{"formula": "tetragonal Nb₃Rh₂Hg₂", "sg": "I4/mmm", "xc": "r2SCAN+rVV10", "ΔEf [eV atom⁻¹]": -0.2}
{"formula": "orthorhombic Mg₂Au", "sg": "Pnma", "xc": "r²SCAN", "ΔEf [eV atom⁻¹]": -0.5}
{"formula": "KRh2As2", "sg": "I4/mmm", "xc": "GGA-PBE", "ΔEf [eV atom⁻¹]": -0.6}
{"formula": "Hf2Ti5Al13", "sg": "Pmm2", "xc": "r²SCAN", "ΔEf [eV atom⁻¹]": -0.5}